Simulation summary

At the r2SCAN meta-GGA level, NbWO4 [P-1] shows a shear modulus μ of 110 GPa and a Young's modulus (Y) of 291 GPa.
At the r2SCAN meta-GGA level, FeB2 [P6_3/mmc] shows a total magnetic moment per atom of 0.00 μ_B/atom.
According to r²SCAN+rVV10, YMgAsS [P3m1] has a V/N of 24.3 Å³ per atom.
At the r2SCAN meta-GGA level, VNiSi2 [Pbam] (remark: the magnetic order is undecided) shows a total magnetic moment per atom of 0.00 μ_B/atom.
At the HSE06 hybrid DFT level, Ni10Co7Fe6Si7O40 [P1] shows a calculated energy gap of 1.57 eV.
According to r²SCAN+rVV10, CuMoS2 [P2_1/c] has a V/N of 16.3 Å³ per atom.
At the r²SCAN+U level, NiPdF4 [I4_1/a] shows a largest atomic magnetic moment of 1.73 Bohr magnetons, a spontaneous magnetization of 0.00 T and an energy gain of the FM state over the most stable alternative spin configuration of -48 meV per magnetic atom.
According to r2SCAN meta-GGA, CaRuSiSe5 [Pc] has a total magnetic moment per atom of 0.00 μ_B/atom.
According to r2SCAN meta-GGA, BaAuGaSe3 [Pccn] has a calculated energy gap of 1.19 eV.
At the r²SCAN+rVV10 level, C3Sb5As [Cmm2] shows a total magnetic moment per atom of 0.00 μ_B/atom.
At the r²SCAN+rVV10 level, Ni3InP5 [Pmn2_1] shows a total magnetic moment per atom of 0.00 μ_B/atom.
At the r²SCAN+rVV10 level, V2Se [P4/nmm] shows a volumetric mass density of 6.30 g cm⁻³, an E_compound − E_competing phases of 172 meV per atom, a cohesive energy of 4.73 eV atom⁻¹ and a DOS at the Fermi level of 0.51 per eV per atom.
At the r2SCAN meta-GGA level, ScMn5 [Amm2] shows a V/N of 16.5 Å³ per atom.
At the r2SCAN meta-GGA level, BaZnSb2O5 [C2/c] shows a volumetric mass density of 5.22 g cm⁻³, an E_compound − E_competing phases of 37 meV per atom and a cohesive energy of 4.40 eV atom⁻¹.
At the r2SCAN meta-GGA level, Sr2ZnSiS5 [P21] shows an E_form of -1.55 eV atom⁻¹.
At the r2SCAN meta-GGA level, TiFeNiAl [F-43m] shows a largest atomic magnetic moment of 1.48 Bohr magnetons, a spontaneous magnetization of 0.00 T, a magnitude of the spin polarization at the Fermi level of 0.00 % and an energy gain of the FM state over the most stable alternative spin configuration of -20 meV per magnetic atom.
According to r2SCAN meta-GGA, CrFeAl [P3m1] has a V/N of 12.8 Å³ per atom.
According to r2SCAN meta-GGA, the (01-12) surface of Nb15Al3Sn2 [R-3] has an E_vac − EF of 3.87 eV.
According to the learned potential PET-OMATPES, at its own relaxed structure and not DFT's, MgFeCu2 [P1] has an equilibrium volume predicted by a machine-learned interatomic potential of 13.46 Å³ per atom, a MLIP formation energy (MLIP-relaxed structures) of -0.026 eV atom⁻¹ and a ML-potential decomposition energy (negative if stable, all structures relaxed with the same potential) of 77 meV per atom.
At the r²SCAN+rVV10 level, B13O6S9 [P3] shows a volumetric mass density of 2.45 g cm⁻³, an E_compound − E_competing phases of 39 meV per atom and a cohesive energy of 5.72 eV atom⁻¹.
At the r2SCAN meta-GGA level, PdInF5 [C222_1] shows a calculated energy gap of 2.05 eV.
According to r2SCAN meta-GGA, Ca2Fe6O11 [R-3m] has an E_form of -1.94 eV atom⁻¹.
At the QSGW level, RbLi3TiS4 [P-43m] shows a QSGW direct band gap of 5.79 eV.
At the r2SCAN meta-GGA level, Mg4TaN4 [C2] shows a total magnetic moment per atom of 0.00 μ_B/atom.